Simulation summary

Lead replacing ruthenium (Pb_Ru) (site 2 of 3) in Ru3BiO6 (space group R3, #146) (1/9 substitution) was studied in r²SCAN+rVV10, where its substitution energy E_sub equals 0.22 eV.
Within WC, silver replacing tin (Ag_Sn) in SnPb5S5Se (space group P3m1, #156) (1/4 substitution) (remark: doubtful: it includes the strain energy of another functional's geometry) is found to have a substitution energy E_sub of 1.06 eV.